Formula	Symmetry	Theory	B0 [GPa]
monoclinic lithium magnesium chloride Li2Mg3Cl8	C2/m	r2SCAN+rVV10	31
Pr2Au5Zn5	Cmmm	r2SCAN+rVV10	114
rhombohedral magnesium hafnium bromide MgHfBr6	R-3	r2SCAN+rVV10	29
tetragonal Li2GaBO4	I-4	r²SCAN	126